Calculated properties

| compound | system | theory | remark | photon energy at which the O K-edge absorption cross section first reaches 0.25 Mb [eV] | centroid energy of the O K-edge absorption spectrum between 528 and 548 eV [eV] | oxygen K-edge absorption peak energy (1st of 2 peaks) [eV] | O K-edge NEXAFS peak energy (2nd peak out of 2) [eV] |
|---|---|---|---|---|---|---|---|
| amorphous InGaZnO4 | O atom (neighbours Ga at 1.88 Å (which has 5 O), Zn at 2.08 Å (4 O), In at 2.12 Å (5 O), Zn at 2.44 Å (5 O)), no defects, quench #7, broadening = 1 eV, energy calibrated to expt. ZnO peak | r2SCAN with half a core hole | such values missed their lab check; a learned potential made the glass | 531.66 | 538.61 | 535.1 | 538.7 |